Simulation summary

Calculations on the (001) TaRu2 surface (I41/amd) (t_film = 12.0 Å) with r²SCAN yield a D(E) averaged from about 0.2 eV below to about 0.2 eV above E_F of 0.861 states/eV per atom. With r²SCAN, we obtain for the (010) Ag2Pd3Sn surface (C2/m) (t_film = 8.3 Å) a D(E) averaged from about 0.2 eV below to about 0.2 eV above E_F of 0.429 states/eV per atom. Calculations on the (100) surface of MgPt2In (I4/mmm) (4.2 Å film) with HISS (remark: doubtful) yield a D(E) averaged from about 0.2 eV below to about 0.2 eV above E_F of 0.365 states/eV per atom. Calculations on PdAuCuSn2 (P3m1) with AM05 yield a D(E) averaged from about 0.2 eV below to about 0.2 eV above E_F of 0.324 states/eV per atom.